Benchmark for PaC (Fm-3m)

Lattice constant a
- calculated, DFT (PBEsol): 5.03 Å
- experiment: 5.061 Å (NaCl type)
- experiment: 5.067 Å (NaCl type)
- experiment: 5.057 Å